Calculated properties

* MgGeTi2O6 (R3): DFT-PBEsol (remark: doubtful: the cell and its end members may not have kept one structure) enthalpy of mixing ΔH_mix from the R-3 end members MgTiO3 and GeTiO3 68.28 meV per atom